NaKPH (space group P3m1, no. 156), ε = +3% along [11-20], all other strain components zero by r²SCAN → reciprocal of the direction-averaged inverse hole effective mass 1.167 m0, strain energy 2.832 meV per atom, uniaxial tensile stress (negative in compression) 1.302 GPa
BSe (space group R-3m, no. 166) by r2SCAN+D3(BJ) → reciprocal of the direction-averaged inverse hole effective mass 0.546 m0
α-CdP$_{2}$, -1% (100) biaxial strain by MVS → reciprocal of the direction-averaged inverse hole effective mass 0.580 m0
PF$_{3}$ (space group Ama2, no. 40), external pressure of 8 GPa by DFT-LDA (remark: doubtful) → reciprocal of the direction-averaged inverse hole effective mass 4.914 m0
CrNiF$_{5}$ (space group C2/c, no. 15) by r²SCAN (remark: doubtful) → reciprocal of the direction-averaged inverse hole effective mass 4.386 m0
ordered Ba$_{0.75}$Sr$_{0.25}$O (space group Cmmm, no. 65) by TPSS → reciprocal of the direction-averaged inverse hole effective mass 0.967 m0
IrTeF (space group P3m1, no. 156) by r2SCAN+rVV10 → reciprocal of the direction-averaged inverse hole effective mass 0.379 m0
Nb$_{2}$Sr$_{2}$O$_{7}$ (space group C2/m, no. 12) by SCAN+rVV10 → reciprocal of the direction-averaged inverse hole effective mass 1.992 m0
C6H14N4O4Te2 (space group P-1) by DFT-LDA (remark: doubtful) → reciprocal of the direction-averaged inverse hole effective mass 1.404 m0
Al$_{3}$Ga$_{2}$In$_{2}$As$_{7}$ (space group R3m, no. 160) by r²SCAN → reciprocal of the direction-averaged inverse hole effective mass 0.193 m0
C$_{4}$O$_{6}$ (space group P2$_{1}$/c, no. 14) by HSE06+D3(BJ) (remark: doubtful) → reciprocal of the direction-averaged inverse hole effective mass 4.681 m0
InGa7Se5S3 (space group P3m1), at 3 GPa by r2SCAN+D3(BJ) → reciprocal of the direction-averaged inverse hole effective mass 0.319 m0
Al$_{3}$In$_{4}$P$_{4}$As$_{3}$ (space group R3m, no. 160) by GGA-PBEsol → reciprocal of the direction-averaged inverse hole effective mass 0.213 m0
Sn$_{2}$Pb$_{4}$S$_{3}$Se$_{3}$ (space group Cm, no. 8) by mBJ → reciprocal of the direction-averaged inverse hole effective mass 0.209 m0
ordered PbSe$_{0.75}$Te$_{0.25}$ (space group P4mm, no. 99) by HLE17 → reciprocal of the direction-averaged inverse hole effective mass 0.210 m0
rock-salt SrO (space group Fm-3m), +3% biaxial strain in the (110) plane, other dimensions held by r²SCAN → reciprocal of the direction-averaged inverse hole effective mass 0.977 m0, strain energy 19.57 meV per atom, mean in-plane stress (negative in compression) 5.898 GPa
HfPbN$_{2}$ (space group P4/nmm, no. 129), lattice parameters set to BaHfN$_{2}$ values by MS2 → reciprocal of the direction-averaged inverse hole effective mass 0.279 m0
β-NaFeO2-type MgSiN$_{2}$ by AK13 → reciprocal of the direction-averaged inverse hole effective mass 1.648 m0, median optical transition energy E$_{med}$ 10.64 eV
MnCs$_{2}$F$_{2}$Cl$_{4}$ (space group I4/mmm, no. 139) by r²SCAN (remark: doubtful) → reciprocal of the direction-averaged inverse hole effective mass 1.525 m0
AlGaInTe$_{3}$ (space group Cm, no. 8), +2.4% (001) biaxial strain by r2SCAN+D3(BJ) → reciprocal of the direction-averaged inverse hole effective mass 0.762 m0, strain energy 5.753 meV per atom, mean in-plane stress (negative in compression) 1.118 GPa
C4H9N (space group P21/c), +6.75% shear strain between [100] and [010] by rVV10 (remark: doubtful: the cell may not be fully relaxed) → reciprocal of the direction-averaged inverse hole effective mass 2.987 m0
2H-WTe$_{2}$ (space group P6$_{3}$/mmc, no. 194), external pressure of 2 GPa by DFT-LDA (remark: doubtful) → reciprocal of the direction-averaged inverse hole effective mass 1.249 m0
Ba$_{4}$Ge$_{2}$N$_{4}$Br$_{2}$ICl (space group P1, no. 1) by SCAN (remark: doubtful) → reciprocal of the direction-averaged inverse hole effective mass 2.873 m0
beta-SnS, +1% (010) biaxial strain by GGA-PBEsol (remark: doubtful: the gap is so narrow that the bands may be inverted) → reciprocal of the direction-averaged inverse hole effective mass 0.092 m0 [experiment: unstrained SnS (orthorhombic, Pnma): hole mass 0.95 m_e (density-of-states)]